DFT results

[DFT (PBE)] NaCl-type YP: electronic density of states near the Fermi level (within about 0.2 eV) = 0.105 states/eV per atom, VRH shear modulus G = 59.60 GPa, Young's modulus (Voigt–Reuss–Hill average) = 145.3 GPa, elastic stiffness coefficient c11 = 201.6 GPa, elastic stiffness coefficient c12 = 28.63 GPa, elastic stiffness coefficient c44 = 46.27 GPa
[DFT (r2SCAN)] Au5 Ba1 (P6/mmm, No. 191), uniaxial strain ε = +3% along [1-100] (remark: doubtful: the k-mesh, or the interpolation on it, may be too coarse): electronic density of states near the Fermi level (within about 0.2 eV) = 0.431 states/eV per atom
[PBE+D3(BJ)] monoclinic NbTe2 (C2/m), +0.8% biaxial strain in the (001) plane: electronic density of states near the Fermi level (within about 0.2 eV) = 0.407 states/eV per atom, E_strain = 0.908 meV/atom, mean in-plane stress σ∥ (positive = tensile) = 1.013 GPa
[DFT (PBEsol)] Sn2SiGe3 (P3m1), +2% biaxial strain in the (0001) plane, other dimensions held: electronic density of states near the Fermi level (within about 0.2 eV) = 0.064 states/eV per atom, E_strain = 8.710 meV/atom, mean in-plane stress σ∥ (positive = tensile) = 2.682 GPa
[DFT (PBE)] RhCu (R-3m): electronic density of states near the Fermi level (within about 0.2 eV) = 1.407 states/eV per atom, Fermi velocity averaged over the Fermi surface = 3.268 10⁵ m/s, energy relative to the Pmma phase = -49.66 meV/atom
[DFT (LDA)] Ba1 Cu1 H3 (Pm-3m, No. 221) (remark: doubtful): electronic density of states near the Fermi level (within about 0.2 eV) = 0.067 states/eV per atom
[LDA (VWN)] rock-salt SnSb (Fm-3m), +1.6% biaxial strain in the (001) plane: electronic density of states near the Fermi level (within about 0.2 eV) = 0.478 states/eV per atom, Fermi velocity averaged over the Fermi surface = 13.04 10⁵ m/s
[DFT (r2SCAN)] C1 Si1 W2 (R-3m, No. 166), at a pressure of 1.5 GPa: electronic density of states near the Fermi level (within about 0.2 eV) = 0.505 states/eV per atom, Fermi velocity averaged over the Fermi surface = 5.298 10⁵ m/s
[DFT (PBEsol)] ordered Sn0.5Ge0.5 (Imm2, No. 44), +2.4% equibiaxial strain in (100), other strain components zero: electronic density of states near the Fermi level (within about 0.2 eV) = 0.129 states/eV per atom, E_strain = 10.90 meV/atom, mean in-plane stress σ∥ (positive = tensile) = 2.504 GPa
[SCAN] SnPbGe2 (R3m): electronic density of states near the Fermi level (within about 0.2 eV) = 0.125 states/eV per atom
[DFT (LDA)] NbS2 (P-3m1): electronic density of states near the Fermi level (within about 0.2 eV) = 0.540 states/eV per atom, Fermi velocity averaged over the Fermi surface = 4.885 10⁵ m/s
[rSCAN] Re1 S1 Se1 (P63mc, No. 186): electronic density of states near the Fermi level (within about 0.2 eV) = 0.702 states/eV per atom
[optB88-vdW] hexagonal C40 TiSi2: electronic density of states near the Fermi level (within about 0.2 eV) = 0.426 states/eV per atom
[DFT (PBEsol)] C2 Ge2 Si3 Sn1 (P3m1, No. 156): electronic density of states near the Fermi level (within about 0.2 eV) = 0.188 states/eV per atom
[DFT (r2SCAN)] C1 Ge2 Si1 (P3m1, No. 156), (0001) in-plane biaxial strain of -1.5% (remark: doubtful): electronic density of states near the Fermi level (within about 0.2 eV) = 0.140 states/eV per atom
[DFT (LDA)] rutile VO2: electronic density of states near the Fermi level (within about 0.2 eV) = 0.789 states/eV per atom, VRH shear modulus G = 123.7 GPa, Young's modulus (Voigt–Reuss–Hill average) = 323.2 GPa, elastic stiffness coefficient c11 = 358.7 GPa, elastic stiffness coefficient c12 = 274.9 GPa, elastic stiffness coefficient c13 = 194.8 GPa